r2SCAN on r2SCAN+rVV10 geometries gives a freestanding Hf0.5Zr0.5O2 membrane with (210) faces and 8 cation layers, derived from the antipolar orthorhombic Pbca polymorph (indices based on a 10.0 × 5.2 × 5.1 Å unit cell, layered Hf/Zr ordering, 6 adsorbed H2O per face, 73 Å² surface cell) (remark: not checked against measurements; sensitive to the arrangement of H) a magnitude of the difference between its faces' vacuum levels of 0.16 eV.

r2SCAN+rVV10 predicts that a slab model of the orthorhombic Pbcn ZrO2 (010) surface (free-standing, 6 cation layers) (H2O adsorbed on both surfaces at 2 per 26 Å² each, indexed to lattice parameters 5.0, 5.6 and 5.2 Å) (remark: not checked against measurements; the Pbcn crystal isn't quite a minimum; it may have no barrier to the lower form; sensitive to the arrangement of H; only metastable) has a magnitude of the difference between its faces' vacuum levels of 0.00 eV.

r2SCAN on r2SCAN+rVV10 geometries gives a freestanding HfO2 membrane with (010) faces and 6 cation layers, derived from the antipolar orthorhombic Pbca polymorph (HF adsorbed on both surfaces at 2 per 50 Å² each, indexed to lattice parameters 10.0, 5.2 and 5.0 Å) (remark: not checked against measurements; sensitive to the arrangement of H) a magnitude of the difference between its faces' vacuum levels of 0.01 eV.